Formula; Space group; System; Method; Remark; Result; expt.
SrIr2In2(100) surface; P4/nmm; t_film = 4.5 Å; r²SCAN+rVV10; -; work function Φ 3.2 eV; -
LaAuGa2Al4; P4/mmm; cadmium incorporated on the gallium sublattice (Cd_{Ga}), 1 out of 8; MACE-MPA-0 (machine-learned potential); -; ΔE_sub 0.8 eV; -
TlF3; Pnma; (010) surface, 7.1 Å film; vdW-DF-cx; doubtful: it includes the strain energy of another functional's geometry; surface energy γ 0.4 J/m^2; -
LaPdIn2; -; film, in (001) orientation,, with a thickness of about 11 Å; DFT-HSE06; -; theoretical bandgap 0.0 eV; -
beta-Ga2Se3; Cc; -; MS0; -; "theoretical maximum gap around the Fermi energy 1.625 eV; theoretical energy gap between occupied and unoccupied states 1.625 eV"; band gap = 1.98 eV (β, 300 K, electrical)
Ta5Mo4Ni; P4/mmm; (101) surface, 9.4 Å film; DFT-HSE06; -; theoretical bandgap 0.0 eV; -
ZnAlSbTe(11-20) surface; R3m; t_film = 6.5 Å; DFT-HSE06; -; VBM depth below vacuum 5.5 eV; -
SrPt2Zn3; P6/mmm; lanthanum incorporated on the strontium sublattice (La_{Sr}), 1 out of 6; optB86b-vdW; doubtful: it includes the strain energy of another functional's geometry; ΔE_sub -0.5 eV; -
InGa2N2As; P3m1; neutral nitrogen vacancy defect (Vac_{N}) (next to 4 Ga), 48-atom supercell; DFT-HSE06; doubtful; "total spin moment ms of the cell 0.000 μB; largest on-site spin moment 0.001 μB"; -
Ga5NPAs3; Cm; -; DFT-PBEsol; -; ΔEf -0.3 eV atom⁻¹; -
Ti3Zn3N; Fd-3m; -; DFT (LDA); doubtful: it includes the strain energy of another functional's geometry; ΔEf -0.9 eV atom⁻¹; -
PtPd6Ag2(100) surface; C2/m; t_film = 12.4 Å; DFT-r2SCAN; -; density of states within about 0.2 eV of the Fermi energy 1.377 states/eV per atom; -
Be12W; I4/mmm; neutral beryllium antisite on the tungsten site (Be_{W}), tungsten-rich, 52 atoms/cell; DFT-r2SCAN; -; E_form 2.7 eV; -
Mg2PbMnO6; R3; -; DFT-r2SCAN; -; "unit-cell parameter a 5.180 Å; unit-cell edge length c 13.88 Å"; -
L10 FeNi(110) surface; -; t_film = 3.5 Å; DFT-PBEsol; -; total magnetic moment per atom 1.8 μB per atom; -
YbBr2(001) surface; Pnnm; t_film = 10.6 Å; DFT-r2SCAN; 4f levels left out; VBM depth below vacuum 6.8 eV; -